Computed values

Q: What does TASK give for rhombohedral TiSnPtS$_{6}$ (R3) (biaxially strained by +2% in the (0001) plane, cell otherwise fixed)?
A: The hole mass (harmonic mean over directions) is 1.225 m_e.

Q: What does PBEsol give for In2AlBN4 (Amm2)?
A: The hole mass (harmonic mean over directions) is 0.198 m_e and the median energy of the optical transitions is 5.511 eV.